{"compound": "Bi2YSbTe6", "space_group": "P2_1/c, monoclinic", "method": "r²SCAN+rVV10", "formation energy [eV per atom]": -0.58}
{"compound": "CoPd2Te2", "space_group": "P321", "method": "DFT (r2SCAN)", "formation energy [eV per atom]": -0.19}
{"compound": "Li3Fe2(P2O7)2", "space_group": "P1", "method": "hybrid DFT (HSE06)", "formation energy [eV per atom]": -2.30}
{"compound": "CoFe3Nb2Li2P4", "space_group": "P-42m, tetragonal", "method": "DFT (r2SCAN)", "formation energy [eV per atom]": -0.66}